First-principles data

Within HLE17, GdAgOSe (space group P4/nmm) (on the lattice of LaAgOSe) is found to have a maximum local spin moment of 6.595 μ_B.